[DFT-LDA] BaPdGe3 [I4mm, No. 107], -2% strain applied along the [110] axis: density of states within about 0.2 eV of the Fermi energy = 0.360 states/eV per atom, strain energy per atom = 2.716 meV atom⁻¹, uniaxial tensile stress (negative in compression) = -2.108 GPa
[DFT (PBEsol)] Ni4GaAlSn2 [Pmmm]: density of states within about 0.2 eV of the Fermi energy = 0.310 states/eV per atom, Voigt–Reuss–Hill shear modulus = 41.48 GPa, E_VRH = 113.8 GPa, Voigt-Reuss-Hill Poisson ratio ν_VRH = 0.372, longitudinal sound velocity vl (polycrystalline) = 4.839 km/s, S-wave velocity of the polycrystalline material = 2.188 km/s
[PBEsol+SOC] HfZn5 [Cmmm]: density of states within about 0.2 eV of the Fermi energy = 0.349 states/eV per atom
[DFT (PBEsol)] InB3N2As2 [Amm2, No. 38]: density of states within about 0.2 eV of the Fermi energy = 0.219 states/eV per atom
[HSE06 hybrid DFT] MgY2Al7 [P-4m2] (remark: doubtful): density of states within about 0.2 eV of the Fermi energy = 0.363 states/eV per atom
[GFN1-xTB (tight binding)] SnGe7 [I-42m, No. 121]: density of states within about 0.2 eV of the Fermi energy = 0.024 states/eV per atom
[r²SCAN+rVV10] ZrW2SSe5 [P3m1]: density of states within about 0.2 eV of the Fermi energy = 0.316 states/eV per atom
[DFT (PBEsol)] MoGe [P4/nmm, No. 129]: density of states within about 0.2 eV of the Fermi energy = 0.292 states/eV per atom, mean Fermi speed = 4.690 10⁵ m/s, Voigt–Reuss–Hill shear modulus = 130.0 GPa, E_VRH = 321.1 GPa, stiffness matrix element C11 = 322.1 GPa, stiffness matrix element C12 = 154.7 GPa
[HSE06 hybrid DFT] SrCaCd2 [Amm2]: density of states within about 0.2 eV of the Fermi energy = 0.677 states/eV per atom, mean Fermi speed = 5.138 10⁵ m/s
[WC] NiAl7 [Fm-3m, No. 225] (remark: doubtful: the k-mesh, or the interpolation on it, may be too coarse): density of states within about 0.2 eV of the Fermi energy = 0.471 states/eV per atom
[DFT-LDA] MnFe2Al3 [P4/mmm, No. 123]: density of states within about 0.2 eV of the Fermi energy = 1.047 states/eV per atom, spin polarization around the Fermi energy = -45.33 %, maximum atom-resolved spin moment = 1.988 Bohr magnetons
[GAM] TiAlO3 [R-3], +1% biaxial strain in the (0001) plane: density of states within about 0.2 eV of the Fermi energy = 0.442 states/eV per atom, spin polarization around the Fermi energy = 100 %, maximum atom-resolved spin moment = 0.890 Bohr magnetons
[SCAN+rVV10] Hg2Pb2AsP2Sb [C2]: density of states within about 0.2 eV of the Fermi energy = 0.118 states/eV per atom
[DFT (PBEsol)] Ti2Pd2InGa [P-6m2, No. 187]: density of states within about 0.2 eV of the Fermi energy = 0.719 states/eV per atom, Drude plasma energy ħω_p averaged over directions = 4.606 eV, ωp (basal plane) = 2.971 eV, ωp ∥ c = 6.781 eV, orientationally averaged ρλ figure of merit = 10.20 10⁻¹⁶ Ω m², ρλ figure of merit for basal-plane transport = 21.35 10⁻¹⁶ Ω m²
[r2SCAN meta-GGA] ScZrRuPt [F-43m, No. 216], +1% biaxial strain parallel to (001): density of states within about 0.2 eV of the Fermi energy = 0.646 states/eV per atom, mean Fermi speed = 4.820 10⁵ m/s, average of the two in-plane principal stresses (tension taken as positive) = -0.311 GPa
[SCAN+rVV10] Sc4LiCu [Cmmm] (remark: doubtful: the run may have ended in a false, metastable or unconverged electronic or spin state): density of states within about 0.2 eV of the Fermi energy = 1.581 states/eV per atom